Computed values

Si(100)-(2×1), with one H on each dimer atom versus methylated amorphous SiO2 (a model of SiOCH), with 2.8 Si-CH3 and 1.4 OH per nm², initial uptake of SiH2I2 with no inhibitor, p_precursor = 10 Pa by transition-state theory on ωB97M-V//r²SCAN+rVV10 (no better than guessing on published processes) (remark: r2SCAN+rVV10 missed its lab check on sticking probabilities; first steps on ideal surfaces, not a film's selectivity; one patch of a glass that a learned potential made; the limits are for a further step that takes 1 s or no time; the slab may have a lower form; this approach missed its lab check on selectivity; uptake on H-terminated Si is rough) → lower-bound log10 uptake selectivity (rate on H-terminated Si over rate on SiOCH) at 250 °C -7.0, lower-bound log10 uptake selectivity (rate on H-terminated Si over rate on SiOCH) at 400 °C -5.0, lower-bound log10 uptake selectivity (rate on H-terminated Si over rate on SiOCH) at 550 °C -3.8, upper limit of the log10 uptake rate ratio, H-terminated Si vs. SiOCH, at 250 °C -5.5, upper limit of the log10 uptake rate ratio, H-terminated Si vs. SiOCH, at 400 °C -3.9, upper limit of the log10 uptake rate ratio, H-terminated Si vs. SiOCH, at 550 °C -2.8